First-principles data

an isolated pair of neutral Be and Mo atoms, lowest electronic state found, head-on collision, by centre-of-mass energy by scalar-relativistic ωB97M-V (remark: not checked against measurements) => turning-point distance for a collision energy of 1 eV 1.810 Å, turning-point distance for a collision energy of 3 eV 1.584 Å, turning-point distance for a collision energy of 10 eV 1.271 Å, turning-point distance for a collision energy of 30 eV 1.011 Å, turning-point distance for a collision energy of 100 eV 0.763 Å, turning-point distance for a collision energy of 300 eV 0.544 Å
interstitial C at the asymmetric 31° grain boundary (-5 -3 4)/(-3 2 1) in θ-CuAl2, site ranked 86 of 95 from the most stable by a learned potential, 0.91 solute atoms per nm² by DFT-r2SCAN (remark: not checked against measurements) => segregation energy (segregated site minus most favorable site in bulk CuAl2) 0.96 eV
the gas-phase reaction Al(NH2)(NMe2)2 → Al(NMe2)2 + NH2 by ωB97M-V//PBE0-D3(BJ) (remark: not checked against measurements) => bond dissociation energy at 298 K (as an enthalpy) 459.3 kJ/mol, ΔG (298 K, 1 bar) 411 kJ/mol, ΔG (500 K, 1 bar) 378 kJ/mol, ΔG (700 K, 1 bar) 346 kJ/mol
amorphous InGaZnO4 of low density (5.53 g/cm³), In atom (neighbours O at 2.10, 2.12, 2.16, 2.20 and 2.25 Å; nearest metal Ga at 2.95 Å; 2.52 Å from the defect) at an O vacancy (charge +1; the missing O was bonded to 2 In and 1 Ga; nearest metals Ga at 1.9 Å, In at 1.9 Å, In at 2.5 Å, Zn at 3.2 Å and In at 3.5 Å) by LAK on r2SCAN geometries (remark: a learned potential made the glass; this form is never the stable one in HSE06) => local s spin magnetization inside the PAW sphere 0.001 electrons, α minus β p-electron population in the atom's PAW sphere -0.001 electrons, on-site d spin population (PAW sphere) 0.001 electrons
gaseous Si(O)H2, name: dihydridooxosilicon by PBE0-D3(BJ)//ωB97X-D3(BJ) (remark: not checked against measurements) => EA_vert 0.47 eV, AEA 0.93 eV, anion VDE 1.68 eV
La3TlC [Pm-3m], r2SCAN structure by DFT-HSE06 => average carrier speed at the Fermi level 3.37 ×10⁵ m/s
polar o-phase of ZrO2 (Pca2₁), 0% biaxially strained (001) film, homogeneous polarization reversal by polar/spacer layer interchange by r2SCAN+rVV10 (remark: not checked against measurements) => switching barrier Eb 44.1 meV per formula unit, Ps = ΔP/2 along the c axis 53.7 μC/cm2
indium nitride (InN) [P63mc], threading screw dislocation (TSD), Burgers vector [0001], line along [0001], core structure: double 6 ring, with its middle columns unbonded, dipole array with cores 21 Å apart by DFT-r2SCAN (remark: not checked against measurements; the cell has little or no gap, so it may not be converged) => minimum bond angle in the dislocation core 75 deg, widest bond angle at the dislocation core 136 deg